First-principles data

| Crystal | Symmetry | Case | Method | Remark | Result |
|---|---|---|---|---|---|
| orthorhombic Hf<sub>3</sub>PbSe<sub>8</sub> | Cmmm | - | PBEsol | - | ρ 7.107 g/cm³; ⟨d<sub>NN</sub>⟩ 2.618 Å; unit-cell parameter a 8.988 Å; b lattice parameter 9.090 Å; lattice parameter c 7.860 Å; average Hf-site bond length (6 nearest neighbors) 2.629 Å |
| rhombohedral MgSrO<sub>2</sub> | R-3m | - | r2SCAN | doubtful: it includes the strain energy of another functional's geometry | enthalpy of formation -2.74 eV atom⁻¹ |
| orthorhombic Al<sub>5</sub>Ti<sub>3</sub> | Pmmm | - | SevenNet-l3i5 (machine-learned potential) | - | average volume per atom 16.0 Å³/atom |
| trigonal W<sub>4</sub>Se<sub>7</sub>Te | P3m1 | +2% biaxial strain in the (0001) plane | PBE0@PBE | - | calculated minimum direct band gap 2.161 eV |
| PtPdSi2 | Pmc21 | +1.2% biaxial strain in the (010) plane | PBE | - | unit-cell parameter a 3.600 Å; b lattice parameter 6.014 Å; lattice parameter c 5.692 Å; ρ 9.639 g/cm³; ⟨d<sub>NN</sub>⟩ 2.451 Å; minimum distance from Pd to its nearest neighbors 2.467 Å |
| monoclinic Ti<sub>2</sub>Zr<sub>3</sub>HfN<sub>6</sub> | Cm | +0.5% biaxial strain in the (001) plane | PBEsol | - | N(E) within ~0.4 eV of E<sub>F</sub> 0.378 states/eV per atom; E<sub>strain</sub> 0.951 meV atom⁻¹; average of the two in-plane principal stresses (tension taken as positive) 2.695 GPa |
| Ba2Ru2N3F3 | Fmm2 | +0.8% uniaxial strain along [100] | PBE | - | maximum first-shell bond length around ruthenium 1.860 Å; strain averaged over the two transverse directions -0.355 % |
| rhombohedral Zn<sub>2</sub>Mg<sub>3</sub>O<sub>5</sub> | R-3m | -1.5% biaxial strain in the (0001) plane | r2SCAN | - | conduction-band effective mass 0.35 m₀ |
| tetragonal GeSi<sub>2</sub>N<sub>4</sub> | I-42d | - | PBE | - | unit-cell parameter a 6.584 Å; lattice parameter c 6.680 Å; ρ 4.240 g/cm³; ⟨d<sub>NN</sub>⟩ 1.768 Å |
| tetragonal AlSc<sub>3</sub>N<sub>4</sub> | I4/mmm | +1% biaxial strain in the (001) plane, other dimensions held | PET-MAD-S 1.6 (machine-learned potential) | without LO-TO splitting | maximum zone-center phonon frequency (no LO-TO splitting) 612 cm^-1 |
| WTe<sub>2</sub> (tungsten(IV) telluride) | - | isolated sheet | HSE06 | - | calculated E<sub>gap</sub> 1.67 eV |
| orthorhombic Al<sub>2</sub>InN<sub>3</sub> | Immm | - | PET-MAD-S 1.6 (machine-learned potential) | - | average volume per atom 9.8 Å³/atom |
| trigonal Co<sub>3</sub>NiSiPb | P3m1 | -1.5% uniaxial strain along [0001], other dimensions held | MACE-MPA-0 (machine-learned potential) | - | E<sub>strain</sub> 0.742 meV atom⁻¹; σ (uniaxial, tension positive) -1.197 GPa |
| GeSe (germanium(II) selenide) | - | isolated sheet, -3% biaxial strain in its plane | PBEsol | doubtful: the k-points may have missed a band edge, or a crossing of bands | VBM depth below vacuum 3.80 eV |
| ScTeCl | - | sheet, +2% uniaxial strain along a shortest lattice vector, other dimensions held | HSEsol | - | calculated minimum direct band gap 2.991 eV |
| cubic AlNaCs<sub>2</sub>Cl<sub>6</sub> | Fm-3m | - | PBE | - | Hill-averaged shear modulus G<sub>H</sub> 11.41 GPa; aggregate Young's modulus Y (VRH) 28.75 GPa; elastic stiffness c11 33.94 GPa; elastic stiffness c12 12.90 GPa; elastic stiffness c44 12.05 GPa |
| monoclinic ZrHfSc<sub>4</sub>Ba<sub>2</sub>O<sub>12</sub> | Pm | at 16 GPa | PBEsol | - | unit-cell parameter a 5.257 Å; b lattice parameter 7.979 Å; lattice parameter c 5.509 Å; ρ 6.584 g/cm³; ⟨d<sub>NN</sub>⟩ 2.074 Å; minimum distance from Ba to its nearest neighbors 2.427 Å |
| SnSSe | P3m1 | +1.6% biaxial strain in the (0001) plane | r2SCANh | - | calculated minimum direct band gap 1.559 eV |
| trigonal TiZrBr<sub>3</sub>Cl<sub>3</sub> | P31m | -0.5% biaxial strain in the (0001) plane | PBE+D3(BJ) | - | magnetization M 0.04 μB per atom |
| monoclinic Sn<sub>5</sub>Si<sub>6</sub> | C2/c | - | PBEsol | - | unit-cell parameter a 9.040 Å; b lattice parameter 8.686 Å; lattice parameter c 12.09 Å; ρ 5.389 g/cm³; ⟨d<sub>NN</sub>⟩ 2.586 Å; conventional unit cell angle β 98.33 ° |
| hexagonal ZnW<sub>6</sub>SiSe<sub>6</sub> | P-6 | at 9 GPa | PBE | - | unit-cell parameter a 7.775 Å; lattice parameter c 4.549 Å; ρ 11.65 g/cm³; ⟨d<sub>NN</sub>⟩ 2.612 Å; minimum distance from Zn to its nearest neighbors 2.923 Å; maximum first-shell bond length around zinc 3.063 Å |
| MnFePtAl | F-43m | - | PBEsol | - | magnetization M 1.01 μB per atom |
| rhombohedral GeSnC<sub>2</sub> | R3m | +1.6% uniaxial strain along [0001] | PET-OMat-S (machine-learned potential) | - | average volume per atom 14.9 Å³/atom |
| InAlO3 | P63/mmc | on the lattice of InGaO3 | PBE | without LO-TO splitting | maximum zone-center phonon frequency (no LO-TO splitting) 674 cm^-1 |